Crystal, Theory, Remark, "lg(k_upper / s⁻¹) at 300 °C, 100 Pa of N2"
gas-phase reaction AlH(CH3)I → AlHI + CH3, a collision-limit estimate on ωB97M(2)//PBE0-D3(BJ) with Lindemann falloff, not checked against measurements, -14.5
gas-phase reaction MoOBr2 → MoBr2 + O, a collision-limit estimate on PBE0-D3(BJ) with Lindemann falloff, not checked against measurements, -42.1
gas-phase reaction SiHCl3 → SiHCl2 + Cl, a collision-limit estimate on ωB97M-V//PBE0-D3(BJ) with Lindemann falloff, not checked against measurements, -26.5
gas-phase reaction CH3NCO → CH3 + NCO, a collision-limit estimate on r2SCAN-D4//PBE0-D3(BJ) with Lindemann falloff, not checked against measurements, -15.8